Formula, Case, Method, Remark, Isotropic hyperfine interaction with the indium-115 nucleus [MHz], Principal hyperfine parameter Aii of ¹¹⁵In (smallest in magnitude) [MHz], Middle eigenvalue of the In-115 hyperfine matrix (ordered by magnitude) [MHz], Largest-magnitude eigenvalue of the In-115 hyperfine matrix [MHz]
"a-InGaZnO4 (low density, 5.24 g/cc)", "In atom (neighbours O at 2.05, 2.17, 2.18, 2.20, 2.32 and 2.60 Å; nearest metal Zn at 3.13 Å; 4.5 Å from the defect) at an O vacancy (charge +1; the missing O was bonded to 2 Ga and 1 Zn; nearest metals Ga at 1.8 Å, Ga at 1.8 Å, Zn at 2.2 Å, Ga at 3.2 Å and In at 3.4 Å)", LAK on r2SCAN geometries, not checked against measurements; a learned potential made the glass; the isotropic part lacks core polarization; this form is never the stable one in HSE06, 77.0, 75.0, 75.0, 82.0